compound; symmetry; method; calculated band gap [eV]
orthorhombic MoCrAl2B2; Amm2, orthorhombic; r²SCAN; 0.00
rhombohedral Hf2Ta2C3; R-3m, rhombohedral; r²SCAN; 0.00